First-principles data

1. one Cr adatom on unpassivated Si(100) with buckled Si–Si dimers in a p(2×2) arrangement: DFT (PBEsol) (remark: the same calculation in r2SCAN+rVV10 missed its lab check on metal adatoms; the adatom is metastable, as it's lower once it enters or rearranges the surface) adsorption energy relative to the free atom (negative = bound) -3.376 eV
2. the reaction Si3H8* → SiH3SiHSiH3* + H* on Si-terminated tetragonal WSi2(112) precovered with 9.6 CO per nm², 1.24 nm² cell: harmonic transition-state theory on RPBE//rev-vdW-DF2 (remark: the layer has a lower arrangement that the search missed; the surface itself rearranges; counts from the reactant's rearranged layer; the top may be too high, as its layer is in a higher form than the reactant's; the search may have missed a lower arrangement of the layer; may include a further rebuilding of the surface; the layer is metastable) log10 of the reactive sticking coefficient at 300 °C, neglecting site blocking by the layer -29.3